Computed values

Q: What does r²SCAN give for an O atom (bonded to 2 Ga and 2 Zn; 2.90 Å from the defect) at an O vacancy holding one H (charge -1; as H on metal; the missing O was bonded to 1 Ga and 2 Zn; nearest metals Zn at 1.5 Å, Zn at 2.1 Å, Ga at 2.7 Å, Ga at 2.9 Å and Ga at 3.4 Å) in a-Ga-Zn-O (cation ratio Ga:Zn = 1:1) (remark: not checked against measurements; a learned potential made the glass; metals trap two of the electrons; without the cell's charged background, about 0.2 eV higher per unit of positive charge; with the core hole its sign may differ)?
A: The initial-state O 1s core-level shift (CLS) from the mean O binding energy in the defect-free film is 0.38 eV and the O 1s BE shift (initial state only, same atom, defective minus pristine) is -0.07 eV.

Q: What does PBEsol on HSE06 geometries give for Mg on Al's site next to Mg on Al's site in α-Al2O3 in R-3c (charge +1, spin 3/2, about C1 symmetry, nucleus: O with 3 Al at 1.86 to 2.19 Å and 1 Mg at 1.97 Å, 2.95 Å from the atom with the most spin) (remark: the ground state is unsure)?
A: The isotropic hyperfine interaction with the oxygen-17 nucleus is -5.42 MHz, the anisotropic ¹⁷O hyperfine coupling constant b (A∥ = a + 2b) is -21.2 MHz, the eQV_zz/h at the ¹⁷O nucleus is -6.52 MHz and the atomic spin population (Voronoi partitioning) is 0.423 electrons.

Task: estimate the r²SCAN result for gallium at the Σ13 (510)[001] symmetric tilt boundary of body-centered cubic Mo (one solute atom per 0.76 nm²) (remark: not checked against measurements).
Answer: E_seg^FS (substitutional site in bulk Mo → most stable site on either fracture surface, negative = bound) -1.84 eV

Task: estimate the HSE06 ΔSCF result for a Ga atom (bonded to 4 O at 1.82 to 1.87 Å; 1.8 Å from the defect's centre; 2.5 Å into the amorphous InGaZnO4 from the interface) at an O vacancy (charge +2; 3.9 Å into the amorphous InGaZnO4 from the interface) in a stack of amorphous InGaZnO4 with an amorphous Al2O3 overlayer (remark: atoms' shifts narrowly missed their lab check; one small model of the interface; includes a wider rearrangement of the stack; an unsure alignment).
Answer: Ga 2p BE shift (reference: mean peak position inside the amorphous InGaZnO4, defect absent) -0.09 eV

Q: What does r²SCAN give for an extra Nb atom in amorphous Ti42Si8N50 (relaxed from the largest voids, mean over sites) (remark: this method missed its lab check; a learned potential made the glass; some hops end in hardly any well; single hops understate the barrier to diffusion)?
A: The single-hop diffusion barrier, easiest hop is 1.41 eV and the saddle-point energy of the lowest-barrier hop relative to bulk Nb is 1.13 eV.

Q: What does PBEsol at r²SCAN's lattice give for the H(i)-Va(P) associate in zincblende indium phosphide in F-43m (charge +2, C3v symmetry, local vibrational mode: the highest of 2, mainly a stretch of In-H)?
A: The harmonic frequency calculated in the 64-atom host supercell with one k-point is 1306 cm^-1.

Q: What does DD-PBE0 on HSE06 geometries give for the point defect Zn(i) in zincblende SiGe in F-43m (an ordered alloy, charge +1, spin 1/2, about Td symmetry, nucleus: Ge with 4 Si at 2.40 to 2.47 Å and 1 Zn at 2.83 Å, 2.83 Å from the atom with the most spin, mean of 6 alike)?
A: The atomic spin population (Voronoi partitioning) is 0.014 electrons.

Q: What does HSE06 give for the Va(C)-Al(C) associate in diamond (carbon) (charge -1, spin 1, about D3d symmetry) (remark: such values missed their lab check; not corrected for spin contamination)?
A: The D_SS is 1002 MHz and the unsigned ZFS E value (electron spin dipolar term only) is 0.00 MHz.